Simulation summary

At the RPBE level, interfacial diffusion of Sn at the Cu(111)/β-Si₃N₄(0001) coincidence interface (lattices matched 9:1 by surface cells, in-plane rotation 0°, Si₃N₄ lattice strained to fit by -0.3% and -0.3%) (remark: the same calculation in r2SCAN missed its lab check; an idealized interface) shows a migration barrier of the Sn_Cu–V_Cu complex in the [1̄01] direction of 1.29 eV and a migration barrier of the Sn_Cu–V_Cu complex in the [12̄1] direction of 1.29 eV.